Simulation summary

MgSc2Hf in R-3m, (11-20) surface, 11.1 Å film; r2SCAN+SOC; work function: 3.2 eV
SnGeO4 in Cmmm, Fe substituting for Ge, 1 in 8; r2SCAN; lattice constant a: 6.412 Å; lattice constant b: 6.537 Å; lattice constant c: 3.059 Å; mean distance from the doped site to its 6 nearest neighbours: 1.952 Å; change in volume per atom: 0.157 %
ilmenite-type CaO<sub>3</sub>Sn, Sr-for-Ca substitution, 1 in 6; r2SCAN-L (remark: doubtful: it includes the strain energy of another functional's geometry); substitution energy: 0.4 eV
In4SbTe3 in I4/mmm, (100) surface, 15.3 Å film; SOGGA; work function: 4.3 eV
Nb2CSi in P63/mmc, V substituting for Nb, 1 in 16; MGGAC; density of states within about 0.4 eV of the Fermi level: 0.372 states/eV per atom
HMnCl3 in P-1, sheet, 2 layers; r2SCAN (remark: not the ground state); computed band gap: 2.9 eV
AuCu<sub>2</sub>Sn<sub>4</sub> in R-3m, no. 166, (0001) surface plane, 8.9 Å film; optB88-vdW; density of states within about 0.2 eV of the Fermi level: 0.428 states/eV per atom
Pb<sub>3</sub>S<sub>2</sub>Se in C2/c, no. 15, (010) surface plane, 19.0 Å film; r2SCAN; computed smallest direct gap: 0.453 eV
Cd4Al6O12S in I-43m, neutral Cd vacancy, 46-atom cell, from the pure elements; r2SCAN; defect formation energy: 6.6 eV
B<sub>2</sub>Ta<sub>3</sub> in P4/mbm, no. 127, Au-for-Ta substitution (12-fold site), 1 in 18; r2SCAN; substitution energy: 1.8 eV
Rb2SSe2 in Cmc21; r2SCAN; hole mass (harmonic mean over directions): 2.824 m_e; shear modulus (Hill average): 7.54 GPa; Young's modulus (Hill average): 19.22 GPa; Poisson's ratio (Hill average): 0.274; longitudinal speed of sound in a polycrystal: 2.619 km/s; transverse speed of sound in a polycrystal: 1.462 km/s
La5Ag4 in C2/m, (010) surface, 6.0 Å film; HSE03 (remark: doubtful: it includes the strain energy of another functional's geometry); surface energy: 0.8 J/m²